Simulation summary

crystal & space group & method & remark & enthalpy of mixing ΔH_mix from the I4/mmm end members TaPd₂Au and TaNi₂Au [meV per atom] \\
\hline
TaNiPdAu & F222 & LDA & doubtful: it includes the strain energy of another functional's geometry & 34.38 \\